rVV10 gives a Zn_{Al} center in B2 AlRh (space group Pm-3m) (1 out of 16) (remark: doubtful) an electronic density of states near the Fermi level (within about 0.4 eV) of 0.258 states/eV per atom.
GGA-PBE gives VWN2 (space group Pmm2) an electronic density of states near the Fermi level (within about 0.4 eV) of 0.464 states/eV per atom, a Voigt–Reuss–Hill shear modulus of 225.1 GPa, a Young's modulus E in the Hill approximation of 555.6 GPa and a VRH Poisson's ratio of 0.234.
GGA-PBE gives a neutral Al vacancy in Ti4AlGeC2 (space group P-6m2) (under -1.2% of biaxial strain in the (0001) plane (on the ordered crystal's own axes), 32-atom cell) an electronic density of states near the Fermi level (within about 0.4 eV) of 0.520 states/eV per atom.
r²SCAN+SOC predicts that a V_{W} (q = 0) center in Tl2WCl6 (space group Fm-3m) (periodic cell with 36 atoms) (remark: doubtful) has an electronic density of states near the Fermi level (within about 0.4 eV) of 0.294 states/eV per atom.
GGA-PBEsol predicts that Mo2WFe3Ge2 (space group Pmm2) has an electronic density of states near the Fermi level (within about 0.4 eV) of 0.896 states/eV per atom, a spin polarization P close to the Fermi level of -25.97 % and a maximum local spin moment of 2.220 μB.
r²SCAN gives TaWMoP3 (space group Amm2) an electronic density of states near the Fermi level (within about 0.4 eV) of 0.390 states/eV per atom.
r²SCAN gives Mg2Cd2SeTe3 (space group Pmmm) an electronic density of states near the Fermi level (within about 0.4 eV) of 0.117 states/eV per atom.
GGA-PBE gives a nanosheet of NbSSe an electronic density of states near the Fermi level (within about 0.4 eV) of 0.567 states/eV per atom.